When the boron interstitial (Bᵢ) in NaCl-type cadmium monosulfide is calculated with r²SCAN (remark: may include the filling of a band), the B–host binding energy for a single guest atom is -2.78 eV.
When the boron interstitial (Bᵢ) in β-zirconium monosilicide (space group Cmcm, no. 63) is calculated with r²SCAN, the B–host binding energy for a single guest atom is -1.69 eV, the change in cell volume induced by one extra boron atom is 8.0 Å3 and the ΔM_tot of the cell on adding one B atom is 0.00 μB.
When interstitial B in Nb3N (space group Pnma) is calculated with r²SCAN, the B–host binding energy for a single guest atom is 1.38 eV, the change in cell volume induced by one extra boron atom is 5.3 Å3 and the ΔM_tot of the cell on adding one B atom is 0.00 μB.
We ran r²SCAN on the boron interstitial (Bᵢ) in hexagonal nickel sulphide (remark: with the framework broken) and found that its B–host binding energy for a single guest atom is -2.33 eV.
We ran r²SCAN on interstitial B in Ta11V4 (space group P42/mnm) and found that its B–host binding energy for a single guest atom is -0.03 eV, its change in cell volume induced by one extra boron atom is 7.8 Å3 and its ΔM_tot of the cell on adding one B atom is 0.00 μB.
When the boron interstitial (Bᵢ) in Hf₂TaC₃ (space group Pnma, no. 62) is calculated with revTPSS, the B–host binding energy for a single guest atom is -2.65 eV, the change in cell volume induced by one extra boron atom is 7.9 Å3 and the ΔM_tot of the cell on adding one B atom is 0.00 μB.
We ran r²SCAN on the boron interstitial (Bᵢ) in Co₈Ni₃ (space group C2/m, no. 12) and found that its B–host binding energy for a single guest atom is -0.72 eV, its change in cell volume induced by one extra boron atom is 7.9 Å3 and its ΔM_tot of the cell on adding one B atom is -1.24 μB.
We ran r²SCAN on interstitial B in Y3IrO (space group Cmcm) and found that its B–host binding energy for a single guest atom is -0.04 eV, its change in cell volume induced by one extra boron atom is 10.4 Å3 and its ΔM_tot of the cell on adding one B atom is 0.00 μB.
When the boron interstitial (Bᵢ) in orthorhombic tungsten hemicarbide is calculated with r²SCAN, the B–host binding energy for a single guest atom is -1.07 eV, the change in cell volume induced by one extra boron atom is 6.2 Å3 and the ΔM_tot of the cell on adding one B atom is 0.00 μB.
We ran r²SCAN on the boron interstitial (Bᵢ) in TaW₇ (space group P4/mmm, no. 123) and found that its B–host binding energy for a single guest atom is -1.64 eV, its change in cell volume induced by one extra boron atom is 10.8 Å3 and its ΔM_tot of the cell on adding one B atom is 0.00 μB.
When the boron interstitial (Bᵢ) in Ni₃₁Si₁₂ (space group P321, no. 150) is calculated with r²SCAN (remark: with the framework broken), the B–host binding energy for a single guest atom is -0.45 eV.
When the boron interstitial (Bᵢ) in ZrPt₈ (space group I4/mmm, no. 139) is calculated with r²SCAN, the B–host binding energy for a single guest atom is 0.39 eV, the change in cell volume induced by one extra boron atom is 9.1 Å3 and the ΔM_tot of the cell on adding one B atom is 0.00 μB.